First-principles data

When the N–Cl complex (N_O–Cl_O) in monoclinic zirconium oxide (-1 charge state, spin-1/2, at O sites with 4 and 3 Zr neighbors at average distances of 2.21 and 2.09 Å respectively, near-C1 symmetry) is calculated with PBEsol on HSE06 geometries, the N↑ − N↓ summed over all Cl atoms is 0.01 electrons, the N↑ − N↓ summed over all N atoms is 0.00 electrons, the N↑ − N↓ summed over all O atoms is 0.30 electrons and the N↑ − N↓ summed over all Zr atoms is 0.68 electrons.